DFT results

trigonal ordered Ga0.5Al0.5N(11-20) (P3m1, trigonal), 4.7-Å-thick slab
functional: PBEsol
E_surf: 2.21 J m⁻²

trigonal SnGe2SeTe2(11-20) (P3m1, trigonal), 8.3-Å-thick slab
functional: PBE
remark: doubtful: it includes the strain energy of another functional's geometry
E_surf: 0.20 J m⁻²

orthorhombic ordered Ge0.5Si0.5O2(110) (C2221, orthorhombic), 5.0-Å-thick slab
functional: PW91
remark: doubtful: it includes the strain energy of another functional's geometry
E_surf: 0.61 J m⁻²

rhombohedral AgGaNBr(11-20) (R3m, rhombohedral), 6.7-Å-thick slab
functional: PET-MAD-S 1.6 (machine-learned potential)
E_surf: 0.44 J m⁻²

Rb2ClI (P4/mmm), (110) surface, 5.8 Å film
functional: PET-OMat-S+D3(BJ) (machine-learned potential)
E_surf: 0.22 J m⁻²

trigonal Ti2TaW3(11-20) (P3m1, trigonal), 4.5-Å-thick slab
functional: PET-OMAD-S (machine-learned potential)
E_surf: 2.66 J m⁻²

AgIn (P3m1), (11-20) surface, 6.2 Å film
functional: PBEsol
E_surf: 0.57 J m⁻²

trigonal GeC5(11-20) (P3m1, trigonal), 4.1-Å-thick slab
functional: PBEsol
E_surf: 1.41 J m⁻²

B2 FeRh(110) (Pm-3m, cubic), 6.3-Å-thick slab
functional: PET-OMat-S (machine-learned potential)
E_surf: 1.94 J m⁻²

rhombohedral Li3Ga2(0001) (R-3m, rhombohedral), 13.8-Å-thick slab
functional: PET-OMAD-S (machine-learned potential)
E_surf: 1.77 J m⁻²

tetragonal LaZnSbO(100) (P4/nmm, tetragonal), 4.2-Å-thick slab
functional: PET-MAD-S 1.6 (machine-learned potential)
E_surf: 0.68 J m⁻²

MoPt2-type VPt2(001) (Immm, orthorhombic), 16.8-Å-thick slab
functional: MEAM (force field)
E_surf: 2.91 J m⁻²

Li2SnF6 (P-31m), (10-10) surface, 8.7 Å film
functional: r²SCAN
E_surf: 0.37 J m⁻²

monoclinic Co2SbAsSe2(001) (P21, monoclinic), 5.8-Å-thick slab
functional: LDA
remark: doubtful: it includes the strain energy of another functional's geometry
E_surf: 1.27 J m⁻²

orthorhombic ScNb2VB4(010) (Amm2, orthorhombic), 6.6-Å-thick slab
functional: RPBE
remark: doubtful: it includes the strain energy of another functional's geometry
E_surf: 3.12 J m⁻²

trigonal ordered Ga0.75Al0.25Sb(11-20) (P3m1, trigonal), 6.5-Å-thick slab
functional: PET-OMAD-S (machine-learned potential)
E_surf: 0.51 J m⁻²